Calculated properties

Formula & Space group & System & Theory & Remark & Result & expt. \\
\hline
LiAlTi2O6 & Pmm2 & at 9 GPa & DFT (LDA) & - & computed band gap 1.4 eV & - \\
ordered In0.5Ga0.5As & Cm & - & DFT-PBEsol & - & lattice parameter a 13.78 Å; b-axis length 4.149 Å; c 11.78 Å; density ρ 5.471 g/cc; nearest-neighbor distance averaged over all atoms 2.497 Å; lattice angle β of the conventional cell 115.3 deg & - \\
21R-SiC & - & - & DFT (LDA) & - & formation enthalpy -0.3 eV per atom & SiC (phase not stated): formation enthalpy = -65.3 kJ/mol, or -0.338 eV/atom (298 K) \\
stannite Cu2ZnGeTe4 & - & - & hybrid DFT (HSE06) & - & computed band gap 0.3 eV & - \\
Bi2TiFeO6 & Amm2 & - & DFT-PBE & - & maximum site-projected spin moment 3.396 μB & - \\
W2MoSi6 & C222 & - & CHGNet 0.3.0 (machine-learned potential) & without LO-TO splitting & highest-frequency Γ mode without LO–TO splitting 319 cm-1 & - \\
AgSbTi2O6 & R3 & - & LDA+U & doubtful: it relaxed to a cell whose proportions differ from the given one's by over 8% & harmonic mean of the directional hole effective masses 2.629 m0 & - \\
MnCoPd6 & P4/mmm & - & DFT (r2SCAN) & - & cell volume per atom 15 A^3/atom & - \\